BH2OH* fragmentation step giving BH2* + OH* on an Mo(321) slab by harmonic transition-state theory on RPBE//rev-vdW-DF2 -> log10 of the forward rate constant in s⁻¹ (200 °C) 10.3, log10 of the forward rate constant in s⁻¹ (300 °C) 10.8, log10 of the forward rate constant in s⁻¹ (400 °C) 11.2, log10 of the backward rate constant in s⁻¹ (300 °C, per site at unit coverages) -0.3, log10 of the reaction probability per collision from the gas (300 °C) 0.0
CCHCHCCCH2CH2CO* fragmentation step giving CCH2CH2CO* + CCHCHC* on an Ru(0001) slab by harmonic transition-state theory on rev-vdW-DF2 (remark: this method missed its lab check on barriers) -> log10 of the forward rate constant in s⁻¹ (200 °C) 7.1, log10 of the forward rate constant in s⁻¹ (300 °C) 8.1, log10 of the forward rate constant in s⁻¹ (400 °C) 8.8, log10 of the backward rate constant in s⁻¹ (300 °C, per site at unit coverages) 2.0